Within r²SCAN, a pair of substitutional titanium (replacing iridium) and interstitial nitrogen atoms in cubic iridium (No. 225) (supercell size: 108 sites) is found to have a Ti–N interatomic distance (most energetically favourable geometry identified) of 1.87 Å.